Q: What does PET-OMat-S (machine-learned potential) give for Cd6TeS4Se (space group Cm, No. 8)?
A: The volume is 28 Å3/atom.

Task: estimate the r2SCAN result for Ru2PtAg (space group R3m, No. 160).
Answer: volume 15 Å3/atom